* NbBO4 (I41/amd): HSE06 computed band-gap energy 4.24 eV
* tetragonal Ba3Cu2O6 (I4/mmm, tetragonal): r2SCAN shear elastic modulus 48.9 GPa, Young's modulus E 126 GPa, Poisson's coefficient ν 0.29, mass density 6.29 g/cm3, bulk modulus 99.5 GPa, universal anisotropy factor AU 0.51
* tetragonal K2TlGaO4 (I-4, tetragonal): r2SCAN r2SCAN band gap before spin-orbit correction 1.84 eV
* KMnThSe4 (P21/m): r²SCAN+rVV10 magnitude of e²qQ/h at the Mn site 44.5 MHz, frequency of the uppermost Mn NQR line 12.0 MHz, electric field gradient (EFG) Vzz at thorium nuclei 19.8 ×10²¹ V/m², asymmetry parameter η of the Th EFG tensor 0.46, magnitude of e²qQ/h at the Th site 1489 MHz, frequency of the uppermost Th NQR line 430 MHz
* MgV6O15 (P1): r²SCAN+U elastic modulus c44 29.8 GPa, elastic modulus c55 39.8 GPa, elastic modulus c66 47.8 GPa, elastic modulus c14 -9.8 GPa, elastic modulus c15 12.7 GPa, elastic modulus c16 8.2 GPa
* tetragonal Ti5B2P (I4/mcm, tetragonal): r2SCAN mean atomic volume 12.9 Å³/atom
* tetragonal Sr2IrCu3Sn4 (P-4m2, tetragonal): r2SCAN ⟨q_Bader⟩(Sr) 1.40 e, ⟨q_Bader⟩(Ir) -1.24 e, ⟨q_Bader⟩(Cu) -0.38 e, ⟨q_Bader⟩(Sn) -0.11 e
* tetragonal MgHfRhIn (P4mm, tetragonal): r2SCAN D(EF) with spin-orbit interaction 0.33 per eV per atom